When CH3NCH2 adsorbed on Si-terminated IrSi(011) (axes b < a < c) is calculated with r2SCAN+rVV10//rev-vdW-DF2 (remark: the same calculation in rev-vdW-DF2 missed its lab check on binding energies), the harmonic free energy of adsorption at 10 Pa (200 °C) is -0.67 eV, the harmonic free energy of adsorption at 10 Pa (300 °C) is -0.41 eV and the harmonic free energy of adsorption at 10 Pa (400 °C) is -0.14 eV.
We ran optB88-vdW//rev-vdW-DF2 on Al(C2H5)2Br adsorbed on Al3Sc(111) exposing both Al and Sc atoms (remark: the same calculation in rev-vdW-DF2 missed its lab check on binding energies; some starts fell apart, so it may be short-lived) and found that its harmonic free energy of adsorption at 10 Pa (200 °C) is -0.49 eV, its harmonic free energy of adsorption at 10 Pa (300 °C) is -0.22 eV and its harmonic free energy of adsorption at 10 Pa (400 °C) is 0.05 eV.
When AlH3(N(CH3)3) adsorbed on Cu(111) is calculated with optB88-vdW//rev-vdW-DF2 (remark: the same calculation in rev-vdW-DF2 missed its lab check on binding energies), the harmonic free energy of adsorption at 10 Pa (200 °C) is -0.24 eV, the harmonic free energy of adsorption at 10 Pa (300 °C) is 0.02 eV and the harmonic free energy of adsorption at 10 Pa (400 °C) is 0.27 eV.
We ran rev-vdW-DF2 on SiI3CH3 on Si-terminated TiSi(210) (b < c < a setting) (remark: this method missed its lab check on binding energies; an adsorbate has partly split; some starts fell apart, so it may be short-lived) and found that its harmonic free energy of adsorption at 10 Pa (200 °C) is -0.64 eV, its harmonic free energy of adsorption at 10 Pa (300 °C) is -0.38 eV and its harmonic free energy of adsorption at 10 Pa (400 °C) is -0.11 eV.